DFT (r2SCAN) run on Ti5Ta3N4 [P4mm], Nb substituting for Ti (site 1 of 5), 1 in 20 finished: electronic density of states near the Fermi level (within about 0.4 eV) = 0.635 states/eV per atom
DFT (PBEsol) run on Y2C electride [R-3m], (11-20) surface, 5.3 Å film finished: electronic density of states near the Fermi level (within about 0.2 eV) = 1.175 states/eV per atom
hybrid DFT (HSE06) run on Ir4Co, (0001)-oriented film, ~11 Å thick ({111} of the parent cubic lattice), outermost Ir replaced by Ru finished: calculated band-gap energy = 0.00 eV
DFT (r2SCAN) run on MgPbS2 (1 0 0) surface [C2/m], 14.0 Å thick layer finished: ionization potential (IP) = 4.47 eV
DFT (r2SCAN) run on CaRh2GaSi [I4mm], Zn substituting for Si, 1 in 5 finished: electronic density of states near the Fermi level (within about 0.4 eV) = 0.383 states/eV per atom
hybrid DFT (HSE06) run on ordered Sn0.2Ge0.8Se0.8Te0.2 (11-20) surface [R3m], 8.0 Å thick layer finished: calculated band-gap energy = 1.29 eV
DFT (r2SCAN) run on wurtzite zinc selenide, Ge_Zn center, substitution level 1/18 finished: energy of substitution = 2.36 eV
DFT (PBEsol) run on Sr2Pd [I4/mcm], (101) surface, 12.7 Å film finished: work function Φ = 2.62 eV